Task: estimate the DFT (PBEsol) result for substitutional Si on the N site in Al6C3N2 (#166) (1 out of 6) (remark: doubtful: the moment doesn't fit the electron count, so bands are partly filled on this k-mesh).
Answer: net spin moment of the cell 0.642 μB and largest spin moment on one atom 0.067 μB

Q: What does DFT (LDA) give for the (100) surface of CrB-type CaSi (Cmcm) (4.5 Å film) (remark: doubtful: it includes the strain energy of another functional's geometry)?
A: The surface energy is 1.17 J/m².